Simulation summary

Calculations on the reaction TiI4 → TiI3* + I* at a full inhibitor layer of butanethiol (bound by BuSH → C4H9S* + ½ H2; 5.6 per nm²), less one molecule per cell, on clean TiN(100) surface (1.78 nm² slab cell, gas phase at 10 Pa) with transition-state theory on rev-vdW-DF2//r2SCAN+rVV10 (remark: not checked against measurements; the inhibitors move aside, over an unknown barrier; the product can fall back, so it assumes a further step that takes 1 s; the reference layer relaxed to a lower form; with estimated vibrations) yield a log10 of the net rate per site in s⁻¹, ignoring competing reactions (250 °C) of -19.3, a log10 of the net rate per site in s⁻¹, ignoring competing reactions (400 °C) of -18.1 and a log10 of the net rate per site in s⁻¹, ignoring competing reactions (550 °C) of -17.2.
Calculations on the reaction [C8H17S]* + HfCp(NMe2)3 → NMe2* + [C8H17S]Hf(C5H5)(NMe2)2 (HfCp(NMe2)3 = (cyclopentadienyl)tris(dimethylamido)hafnium) at a full inhibitor layer of 1-octanethiol (bound by OctSH → C8H17S* + ½ H2; 5.7 per nm²), less one molecule per cell, on clean (0001) surface of ruthenium (1.57 nm² slab cell, gas phase at 10 Pa) with transition-state theory on rev-vdW-DF2//r2SCAN+rVV10 (remark: not checked against measurements; from a constrained structure, not a true saddle; the final products' energy is unknown; the reference layer relaxed to a lower form; with estimated vibrations) yield a log10 of the net rate per site in s⁻¹, ignoring competing reactions (150 °C) of -71.0, a log10 of the net rate per site in s⁻¹, ignoring competing reactions (250 °C) of -58.8 and a log10 of the net rate per site in s⁻¹, ignoring competing reactions (350 °C) of -50.4.
With transition-state theory on HSE06-D3(BJ)//r2SCAN+rVV10, we obtain for the reaction O-H* + HfCp(NMe2)3 → O-Hf(C5H5)(NMe2)2* + HNMe2 (HfCp(NMe2)3 = (cyclopentadienyl)tris(dimethylamido)hafnium) at a full inhibitor layer of trimethoxy(phenyl)silane (bound by SiPh(OMe)3 + H* → SiC8H11O2* + CH4O; 2.5 per nm²) on amorphous HfO2 with 6.7 OH/nm² (1.19 nm² slab cell, gas phase at 10 Pa) (remark: not checked against measurements; a structure isn't fully relaxed; from a constrained structure, not a true saddle; one patch of a glass that a learned potential made; the final products' energy is unknown; with estimated vibrations) a log10 of the net rate per site in s⁻¹, ignoring competing reactions (150 °C) of -70.3, a log10 of the net rate per site in s⁻¹, ignoring competing reactions (250 °C) of -58.3 and a log10 of the net rate per site in s⁻¹, ignoring competing reactions (350 °C) of -50.1.
Calculations on the reaction HfCl4 → HfCl3* + Cl* at a full inhibitor layer of acetone (bound by acetone → C3H5O* + ½ H2; 4.7 per nm²) on clean (110) surface of tungsten (1.48 nm² slab cell, gas phase at 10 Pa) with transition-state theory on r2SCAN+rVV10 (remark: not checked against measurements; from a constrained structure, not a true saddle; the product can fall back, so it assumes a further step that takes 1 s; the top may be a constrained point on the way into the layer; with estimated vibrations) yield a log10 of the net rate per site in s⁻¹, ignoring competing reactions (150 °C) of -9.0, a log10 of the net rate per site in s⁻¹, ignoring competing reactions (250 °C) of -9.9 and a log10 of the net rate per site in s⁻¹, ignoring competing reactions (350 °C) of -10.6.
With transition-state theory on r2SCAN+rVV10, we obtain for the reaction [C4H9S]* + Ru(chd)(CO)3 → [C4H9S]Ru(chd)(CO)2* + CO (Ru(chd)(CO)3 = tricarbonyl(1,3-cyclohexadiene)ruthenium) at a full inhibitor layer of butanethiol (bound by BuSH → C4H9S* + ½ H2; 6.1 per nm²) on clean (111) surface of copper (1.48 nm² slab cell, gas phase at 10 Pa) (remark: not checked against measurements; from a constrained structure, not a true saddle; the final products' energy is unknown; with estimated vibrations) a log10 of the net rate per site in s⁻¹, ignoring competing reactions (150 °C) of -86.0, a log10 of the net rate per site in s⁻¹, ignoring competing reactions (250 °C) of -69.9 and a log10 of the net rate per site in s⁻¹, ignoring competing reactions (350 °C) of -58.9.
Calculations on the reaction O-H* + Mn(iPr-amd)2 → O-Mn(iPr-amd)* + HiPr-amd (Mn(iPr-amd)2 = bis(N,N'-diisopropylacetamidinato)manganese) at a full inhibitor layer of (dimethylamino)trimethylsilane (bound by SiMe3(NMe2) + H* → SiC3H9* + C2H7N; 0.7 per nm²) on methylated a-SiO2 slab modeling SiOCH, bearing 2.8 Si-CH3 groups and 1.4 OH groups per nm² (1.45 nm² slab cell, gas phase at 10 Pa) with transition-state theory on ωB97M-V//r2SCAN+rVV10 (remark: not checked against measurements; from a constrained structure, not a true saddle; one patch of a glass that a learned potential made; the product can fall back, so it assumes a further step that takes 1 s; the slab may have a lower form; with estimated vibrations) yield a log10 of the net rate per site in s⁻¹, ignoring competing reactions (150 °C) of 2.1, a log10 of the net rate per site in s⁻¹, ignoring competing reactions (250 °C) of 0.3 and a log10 of the net rate per site in s⁻¹, ignoring competing reactions (350 °C) of -0.4.